{"formula": "SrLaGaO4", "sg": "I4mm", "case": "-1.5% biaxial strain in the (110) plane", "xc": "WC", "calculated bandgap [eV]": 3.27}
{"formula": "Cd2 Mg1 S1 Te2", "sg": "Imm2", "case": "(100) in-plane biaxial strain of +3%, no out-of-plane cell relaxation", "xc": "GGA-PBE", "remark": "without LO-TO splitting", "highest optical phonon frequency at Γ [cm⁻¹]": 258}
{"formula": "Mg5ZnO6", "sg": "C2/m", "case": "+2% biaxial strain in the (001) plane", "xc": "HSE06@PBE", "calculated min. direct gap [eV]": 5.165}
{"formula": "Ge1 Pd1 Pt3 Si3", "sg": "Pm", "xc": "PET-OMat-S (machine-learned potential)", "average volume per atom [Å3/atom]": 15.6}
{"formula": "Br1 Cs1 Ge1 I2", "sg": "Pmmm", "case": "uniaxial [100] strain of +1%", "xc": "GGA-PBEsol", "calculated bandgap [eV]": 1.40}
{"formula": "C1 Cr2 N2 Ta1", "sg": "Amm2", "xc": "GGA-PBE", "average volume per atom [Å3/atom]": 9.2}
{"formula": "Ge1 O8 Ti2 Zr1", "sg": "P2", "case": "uniaxial strain ∥ [010]: +3%, transverse dimensions constant", "xc": "rigid-ion Morse (force field)", "ΔE vs. the undeformed cell [meV per atom]": 11.12, "longitudinal stress in uniaxial tension (+) or compression (−) [GPa]": 9.734}
{"formula": "ordered W₀.₅Mo₀.₅S₂", "sg": "Pmma", "case": "pressurized to 3 GPa", "xc": "r2SCAN+rVV10", "direction-averaged hole mass m_h (harmonic mean) [m₀]": 0.620}
{"formula": "BP", "case": "sheet", "xc": "GGA-PBEsol", "remark": "without LO-TO splitting", "highest optical phonon frequency at Γ [cm⁻¹]": 971}
{"formula": "cubic perovskite BaMoO₃", "sg": "Pm-3m", "case": "-1% (110) biaxial strain", "xc": "GGA-PBEsol", "average volume per atom [Å3/atom]": 12.8}
{"formula": "BaAg3Ga4", "sg": "P4/mmm", "xc": "RPBE", "average volume per atom [Å3/atom]": 24.2}
{"formula": "TlSbTe2", "sg": "R-3m", "xc": "GGA-PBEsol", "remark": "without LO-TO splitting", "highest optical phonon frequency at Γ [cm⁻¹]": 138}
{"formula": "gamma-silver sulfide iodide", "measured": "Ag3SI (β, Pm-3m): optical gap = 1.11 eV (298 K, annealed, photoacoustic spectroscopy)", "xc": "GW (G₀W₀@PBE)", "calculated bandgap [eV]": 1.00}
{"formula": "Al1 As5 Ga6 P2", "sg": "Cm", "xc": "GGA-PBE", "CBM effective mass [m₀]": 0.05}
{"formula": "Al1 Cu1 Mo3 Nb3", "sg": "Pmm2", "xc": "PET-OMat-S (machine-learned potential)", "B_0 [GPa]": 175}
{"formula": "Al5 Ga1 Zr6", "sg": "C2/m", "case": "in the Ti₆GaAl₅ lattice", "xc": "GGA-PBEsol", "mean NN distance [Å]": 2.786, "⟨d_NN⟩ (Zr site, 12-fold coordination) [Å]": 2.808}